compound & system & theory & remark & result \\
\hline
wurtzite-structure Ga0.75Sc0.25N with 12.5% of its cation sites occupied by In & unstressed, disorder represented by a single Ga30Sc12In6N48 quasirandom cell & DFT (PBEsol) & not checked against measurements & lattice parameter a 3.310 Å; lattice constant c 5.266 Å \\
sphalerite-type ZnO with Ca occupying 33.3% of the cation sublattice & unstressed, disorder represented by a single Zn32Ca16O48 quasirandom cell & r2SCAN+rVV10 & not checked against measurements & total energy difference with respect to the wurtzite phase 44.5 meV per formula unit \\